Calculated properties

underdense amorphous InGaZnO<sub>4</sub> of density 5.24 g/cm³, Ga atom (bonded to 4 O at 1.80 to 1.89 Å) (the higher in coupling of 2 such), defect-free quenched configuration #2 by LAK on r2SCAN geometries (remark: such values missed their lab check; a learned potential made the glass) => C_Q(⁷¹Ga) 28.1 MHz